First-principles data

Compound, Symmetry, Theory, Result
Ti3TcZn2, P4/mmm, r2SCAN, real part of the dielectric function at 633 nm 12; imaginary part of the dielectric constant at a wavelength of 633 nm 23
TiCu3Zn, Cmcm, r2SCAN, average atomic basin volume of titanium from Bader analysis 10.1 Å^3; average atomic basin volume of copper from Bader analysis 13.6 Å^3; average atomic basin volume of zinc from Bader analysis 12.9 Å^3
YMg2Pt3, P4/mmm, r2SCAN, imaginary dielectric function ε_2 (interband only) at 3 eV 7.2; imaginary dielectric function ε_2 (interband only) at 5 eV 6.5
BiTeSe, C2/m, HSE06, calculated smallest valence-to-conduction band separation at the same k-point 0.58 eV; bandgap calculated with spin–orbit coupling (SOC) 0.00 eV